DFT results

hydroxylated (-111) surface of monoclinic HfO₂ with 2.3 terminal and 2.3 bridging OH groups per nm², surface Hf atom (bonded to 6 O, and to Cl of the adsorbate; 1.6 Å below the adsorbate-free surface's top heavy atom; one of 3 alike) beside intact adsorbed ZrCl4, at a coverage of 0.76/nm² by HSE06 ΔSCF on r2SCAN+rVV10 geometries (remark: its lab check passed, but had no case like this; its calibration, in a metal, may not carry over; at best metastable, as a reacted form is lower; a bond of the surface opens; less sure for a transition metal in a compound) → core-level Hf 4f7/2 binding energy (from the vacuum level of the adsorbate-free surface, calibrated to one measured line) 21.51 eV